Simulation summary

When a (001)-oriented tetragonal Cu4Y surface (I4/mmm) (film thickness 8.9 Å) is calculated with HISS, the near-Fermi-level density of states (DOS, window half-width ≈ 0.2 eV) is 0.467 states/eV per atom.